{"formula": "B1 CaSe", "case": "at 0.5 GPa", "xc": "r2SCAN+D4", "volume [Å³ per atom]": 26}
{"formula": "Ge2SbGaTe5", "sg": "P3m1", "case": "-0.5% biaxial strain in the (0001) plane", "xc": "rev-vdW-DF2", "density of states within about 0.2 eV of the Fermi level [states/eV per atom]": 0.303, "energy relative to the unstrained cell [meV/atom]": 0.431, "mean in-plane stress, positive in tension [GPa]": -0.359}
{"formula": "Ba3ZrTi2O9", "sg": "P4mm", "xc": "DFT (r2SCAN)", "calculated smallest direct gap [eV]": 2.421}
{"formula": "Cd2Mg3O5", "sg": "I4/mmm", "case": "biaxial ε_∥ = -1.2%, (100) plane", "xc": "LAK", "remark": "doubtful", "hole mass (harmonic mean over directions) [m_e]": 0.717}
{"formula": "zinc blende AlN", "case": "biaxial ε_∥ = +0.8%, (110) plane", "xc": "PBE+D3", "energy relative to the unstrained cell [meV/atom]": 1.889, "mean in-plane stress, positive in tension [GPa]": 3.583}
{"formula": "In2AlPAs2", "sg": "Cm", "case": "at 2 GPa", "xc": "HSE06@PBE", "calculated smallest direct gap [eV]": 1.311}
{"formula": "SnGaSrH", "sg": "P3m1", "xc": "PET-OMAD-S (machine-learned potential)", "lowest optical phonon at the zone centre (negative if imaginary) [cm⁻¹]": 106.8}
{"formula": "CuZnPCl", "case": "sheet", "xc": "DFT-PBE", "mean distance to the nearest neighbour [Å]": 2.310, "height between the outermost atoms [Å]": 3.289, "lattice constant a [Å]": 3.931, "mean distance from the Cu site to its 4 nearest neighbours [Å]": 2.383}